Computed values

1. amorphous Ga2O3, O atom (bonded to 3 Ga; 3.38 Å from the defect) at an O vacancy holding one H (charge -1; as H on metal; the missing O was bonded to 3 Ga; nearest metals Ga at 1.7 Å, Ga at 1.7 Å, Ga at 2.0 Å, Ga at 3.3 Å and Ga at 3.3 Å): r²SCAN (remark: such values missed their lab check; a learned potential made the glass; metals trap two of the electrons) ¹⁷O NMR quadrupolar coupling parameter C_Q 6.25 MHz, asymmetry parameter of the nuclear quadrupole interaction 0.15
2. step CHC* → CH* + C* on θ-CuAl2(101) terminated by both Al and Cu: rev-vdW-DF2 (remark: this method missed its lab check; the saddle has no imaginary mode on a rigid slab; the surface itself rearranges) activation energy from the adsorbed reactant 1.20 eV
3. interstitial C near the interface of Al2O3 on 4H-SiC(0001), 1.0 Å into the amorphous Al2O3 from interface 1, the Si face, (0001), of 4H-SiC against Al2O3, bonded to 1 O + 1 Si at charge +2, bonded to 1 Al + 1 H + 1 O + 1 Si at charge -2: HSE (remark: one site in one model; includes a wider rearrangement of the stack; this method missed its lab check) E_opt(+2 → +1) above E_V of 4H-SiC 2.55 eV, lattice relaxation energy following the vertical +2 → +1 transition 1.45 eV, E_opt(+1 → +2) above E_V of 4H-SiC -0.20 eV, lattice relaxation energy following the vertical +1 → +2 transition 1.30 eV, configuration coordinate displacement ΔQ for the +2/+1 transition 3.2 amu^½ Å
4. a-Ga-Zn-O (cation ratio Ga:Zn = 1:5), Zn atom (neighbours O at 1.94, 1.96 and 2.02 Å; nearest metal Zn at 2.54 Å; 2.83 Å from the defect) at an O vacancy holding one H (charge 0; as H on metal; the missing O was bonded to 2 Ga and 1 Zn; nearest metals Ga at 1.9 Å, Ga at 2.1 Å, Zn at 2.5 Å, Zn at 2.8 Å and Zn at 2.8 Å): HSE06 on r2SCAN geometries (remark: not checked against measurements; a learned potential made the glass; it may ionize in a larger cell; the isotropic part lacks core polarization; this form is never the stable one in HSE06) ⁶⁷Zn isotropic hyperfine parameter A_iso 214 MHz, ⁶⁷Zn HFC tensor principal value of least magnitude 200 MHz, intermediate-magnitude ⁶⁷Zn A-tensor principal component 205 MHz, largest-magnitude principal value of the ⁶⁷Zn hyperfine tensor 236 MHz
5. reaction Ni(Me-amd)2* → Ni(Me-amd)* + Me-amd* on Ni/Si-terminated NiSi(111) precovered with 7.8 Ni per nm², 1.54 nm² cell, Me-amd: N,N'-dimethylacetamidinate: rev-vdW-DF2 (remark: this method missed its lab check on clean surfaces' barriers; the surface itself rearranges; the saddle has no imaginary mode on a rigid slab) activation energy from the adsorbed reactant 0.47 eV
6. SiCl3CH3 on the Mo/Si-terminated (110) surface of tetragonal MoSi2: optB88-vdW//rev-vdW-DF2 (remark: the same calculation in rev-vdW-DF2 missed its lab check) binding energy to the surface (negative if bound) -1.73 eV, reaction energy of formation from gaseous CH4, SiH4, HCl and H2 -4.19 eV
7. HF* + * → F* + H* on Co/Si-terminated CoSi2(110), with * a surface site: harmonic transition-state theory on r2SCAN+rVV10//rev-vdW-DF2 (remark: the same calculation in rev-vdW-DF2 missed its lab check on barriers) log10 of the forward rate constant in s⁻¹ at 200 °C 8.6, log10 of the forward rate constant in s⁻¹ at 300 °C 9.1, log10 of the forward rate constant in s⁻¹ at 400 °C 9.4, log10 of the site-normalized backward rate constant in s⁻¹ at unit coverages, 300 °C -2.2, log10 of the reactive sticking coefficient at 300 °C -2.3
8. H3O⁺-assisted hydrolysis of InCl2(H2O)–NHIn(OH)2(H2O) (a cluster mimicking InN) at the In–N bond in water, hydrolysis reaction, 3 additional explicit waters, etchant concentration 1 mol/L: ωB97M-V/SMD//B3LYP-D4 (remark: this method missed its lab check; the change with temperature is unreliable; the metal has fewer neighbors than in many solids, so may react far more easily than its film; the metal may hold too few waters; ωB97M-V's barriers on metals are below measured ones; forms with a further bridge, which can be much lower, were left out) ΔG‡(80 °C, largest rise from reactants or any earlier minimum) 70.7 kJ mol⁻¹, log10 of the Eyring rate constant per bond (s⁻¹) at 80 °C and 1 M etchant 2.4, ΔG‡(160 °C, largest rise from reactants or any earlier minimum) 72.5 kJ mol⁻¹, log10 of the Eyring rate constant per bond (s⁻¹) at 160 °C and 1 M etchant 4.2
9. orthorhombic-phase (100) Hf0.5Zr0.5O2 on top of a-SiO2, O atom (bonded to 2 Hf at 2.07 to 2.39 Å and 2 Zr at 2.21 to 2.26 Å; 2.3 Å from the defect's centre; 5.4 Å into the orthorhombic Hf0.5Zr0.5O2 from the interface) at an O vacancy (charge +2; 4.5 Å into the orthorhombic Hf0.5Zr0.5O2 from the interface) in a stack: HSE06 ΔSCF (remark: atoms' shifts narrowly missed their lab check; one small model of the interface; the alloy is an ordered stand-in) O 1s CLS referenced to the mean line inside the orthorhombic Hf0.5Zr0.5O2 without the defect 0.66 eV
10. hexagonal GaN, Fe_Ga–Li_Ga center, charge -1, spin 3, about Cs symmetry, nucleus: N with 3 Ga at 1.94 to 1.95 Å, 3.31 Å from the atom with the most spin: PBEsol on HSE06 geometries (remark: a state with opposed spins is lower; not HSE06's ground state; not a gapped ground state in this method) isotropic ¹⁴N hfcc 2.90 MHz, nitrogen-14 anisotropic hyperfine parameter (A∥ − a)/2 4.11 MHz, C_Q(¹⁴N) 2.11 MHz, spin-up minus spin-down electron count in the atom's Voronoi cell 0.547 electrons
11. elementary step Si2H6* → SiH3SiH2* + H* on the Si-terminated (10-12) surface of TaSi2 at a preadsorbed Si coverage of 11.8 nm⁻², periodic surface cell of 1.53 square nanometres: rev-vdW-DF2 (remark: this method missed its lab check on clean surfaces' barriers; it binds differently on the clean surface; the clean surface's value is doubtful) change in apparent activation energy relative to the clean surface, both measured from the gas phase 1.44 eV
12. clean (100) surface of ZrN, etch step *NH2 + *NH → *N + NH3(g) (NH3 forming from NH2 and a neighbouring NH; once the site has reacted with 3 HF), in-plane supercell area: 1.36 nm2: RPBE//r2SCAN+rVV10 (remark: not checked against measurements; a higher saddle may lie on the way; its electronic state is in doubt; the initial surface may have a lower form; the saddle covers only a later part of the step; the saddle covers only part of the step) reverse activation energy from the adsorbed products 1.37 eV